Simulation summary

Formula & System & Method & Remark & Result \\
\hline
interstitial Al in a-SiOₓ with stoichiometry parameter x = 1.75 & q = +1, mean over supercells & r2SCAN meta-GGA & the glass is a bond-switching model & net spin moment (at the start of migration) 0 μB; distance from Al to its nearest atom (at the start of migration) 1.69 Å; strain energy of the glass (at the start of migration) 6.80 eV \\
the gas-phase dissociation Mo(O)H → MoH + O & - & PBE0-D3(BJ)//ωB97X-D3(BJ) & not checked against measurements & bond dissociation energy at 0 K 5.62 eV \\